Simulation summary

Compound & Space group & Case & Functional & Electron work function [eV] \\
\hline
CaCu2Al5 & Immm & (100) surface, ending in CaCu2Al5 over CaCu2Al5 & DFT-r2SCAN & 4.30 \\
(0001)-oriented PdSrP surface & P6$_{3}$/mmc & top layer half a plane of Sr, then PdP & DFT-r2SCAN & 1.71 \\
(10$\bar{1}$1)-oriented PtBaAsO$_{6}$ surface & P312 & top layer O, then O and Pt & DFT-r2SCAN & 5.62 \\
(100)-oriented HfScGe$_{2}$ surface & Amm2 & top layer HfGe, then ScGe & DFT-r2SCAN & 3.74 \\